Compound & Symmetry & Case & Theory & Result \\
\hline
NdSF & P4/nmm & at 600 K & r²SCAN & lattice thermal conductivity along the a axis 2.9 W/(m·K); lattice contribution to the b-axis thermal conductivity 2.9 W/(m·K); κ$_{L}$,c 2.5 W/(m·K) \\
double perovskite Ba$_{2}$O$_{6}$SbSc & - & temperature: 300 K & r²SCAN & lattice thermal conductivity κ$_{L}$ 9.1 W/(m·K); κ$_{lat}$ without phonon-isotope scattering 9.1 W/(m·K); phonon thermal conductivity κ$_{ph}$ in grains of size 100 nm 5.5 W/(m·K); lattice thermal diffusivity 3.8 mm²/s; volumetric specific heat at constant volume 2.42 MJ/(m³ K); mode-heat-capacity-weighted average anharmonic linewidth as a percentage of frequency 1.5 \\
CuMg14AlO16 & Pmmm & at 600 K & r²SCAN & lattice thermal conductivity κ$_{L}$ 5.9 W/(m·K); κ$_{lat}$ without phonon-isotope scattering 6.0 W/(m·K); phonon thermal conductivity κ$_{ph}$ in grains of size 100 nm 4.5 W/(m·K); lattice thermal diffusivity 1.4 mm²/s; volumetric specific heat at constant volume 4.12 MJ/(m³ K); mode-heat-capacity-weighted average anharmonic linewidth as a percentage of frequency 5.7 \\
AuS$_{6}$Y$_{3}$ & P$\bar{1}$ & temperature: 300 K & r²SCAN & lattice thermal conductivity along the a axis 3.6 W/(m·K); lattice contribution to the b-axis thermal conductivity 4.6 W/(m·K); κ$_{L}$,c 3.1 W/(m·K) \\
Ni$_{2}$O$_{5}$Sr$_{3}$ & Immm & temperature: 600 K & r2SCAN+U & lattice thermal conductivity along the a axis 2.6 W/(m·K); lattice contribution to the b-axis thermal conductivity 4.5 W/(m·K); κ$_{L}$,c 3.0 W/(m·K) \\
Ag$_{2}$AlBO$_{4}$ & I$\bar{4}$ & temperature: 300 K & r²SCAN & lattice thermal conductivity κ$_{L}$ 2.8 W/(m·K); κ$_{lat}$ without phonon-isotope scattering 2.8 W/(m·K); phonon thermal conductivity κ$_{ph}$ in grains of size 100 nm 2.4 W/(m·K); lattice thermal diffusivity 1.0 mm²/s; volumetric specific heat at constant volume 2.65 MJ/(m³ K); mode-heat-capacity-weighted average anharmonic linewidth as a percentage of frequency 3.4 \\
BaCrCuSe$_{3}$ & P2$_{1}$/m & temperature: 300 K & r²SCAN & lattice thermal conductivity along the a axis 1.6 W/(m·K); lattice contribution to the b-axis thermal conductivity 3.1 W/(m·K); κ$_{L}$,c 1.9 W/(m·K) \\
In$_{2}$S$_{3}$TeZn & P2/m & temperature: 600 K & r2SCAN+rVV10 & lattice thermal conductivity along the a axis 2.4 W/(m·K); lattice contribution to the b-axis thermal conductivity 2.9 W/(m·K); κ$_{L}$,c 0.81 W/(m·K) \\
GeO$_{6}$Pd$_{2}$ & C2/m & temperature: 600 K & r2SCAN+rVV10 & lattice thermal conductivity along the a axis 24 W/(m·K); lattice contribution to the b-axis thermal conductivity 43 W/(m·K); κ$_{L}$,c 18 W/(m·K) \\
O$_{6}$RhSc$_{3}$ & R$\bar{3}$ & temperature: 300 K & r²SCAN & lattice thermal conductivity along the a axis 17 W/(m·K); lattice contribution to the b-axis thermal conductivity 17 W/(m·K); κ$_{L}$,c 16 W/(m·K) \\
BaO$_{8}$P$_{2}$Pd & R$\bar{3}$ & temperature: 600 K & r²SCAN & lattice thermal conductivity κ$_{L}$ 2.5 W/(m·K); κ$_{lat}$ without phonon-isotope scattering 2.5 W/(m·K); phonon thermal conductivity κ$_{ph}$ in grains of size 100 nm 2.1 W/(m·K); lattice thermal diffusivity 0.89 mm²/s; volumetric specific heat at constant volume 2.86 MJ/(m³ K); mode-heat-capacity-weighted average anharmonic linewidth as a percentage of frequency 4.2 \\
B$_{6}$Ba$_{7}$O$_{18}$Sn & R$\bar{3}$ & temperature: 600 K & r²SCAN & lattice thermal conductivity along the a axis 0.80 W/(m·K); lattice contribution to the b-axis thermal conductivity 0.80 W/(m·K); κ$_{L}$,c 0.91 W/(m·K) \\